* Ti3SiC2 (P63/mmc), Nb on Ti's site, the lowest of the inequivalent sites: PBEsol on r²SCAN geometries (remark: not checked against measurements) Nb impurity formation energy, referenced to bulk Nb and bulk Ti 0.33 eV
* gas-phase reaction NbF5 + HBr → NbBrF4 + HF: ωB97M-V//ωB97X-D3(BJ) (remark: this method missed its lab check on transition metals' reaction enthalpies) enthalpy change from reactants to products at 298 K 35.8 kJ mol⁻¹, reaction Gibbs energy Δ_rG at 100 °C and 1 bar 34.0 kJ mol⁻¹, reaction Gibbs energy Δ_rG at 200 °C and 1 bar 33.6 kJ mol⁻¹, reaction Gibbs energy Δ_rG at 300 °C and 1 bar 33.2 kJ mol⁻¹, reaction Gibbs energy Δ_rG at 400 °C and 1 bar 32.9 kJ mol⁻¹
* HfO2 (Pca2_1), H(i)-Ti(Hf) complex, charge 0, C1 symmetry, local vibrational mode: the 3rd highest of 3, a bend or wag of H across its bond to O: PBEsol at r²SCAN's lattice (remark: may lie within the host's longitudinal optical band) harmonic vibrational frequency 758 cm⁻¹
* additional gold atom in the amorphous W64B20N16 matrix, initially placed in the largest voids and relaxed, averaged over sites: DFT (r2SCAN) (remark: a learned potential made the glass) Bader partial charge of gold at the transition state of the lowest-activation-energy hop -0.67 e, atomic volume of Au from Bader analysis, saddle point of the easiest hop 18.4 Å^3, magnetic moment of Au at the saddle point of the jump with the lowest migration barrier 0 Bohr magnetons, nearest-neighbor distance of Au at the saddle point of the lowest-barrier hop 2.34 Å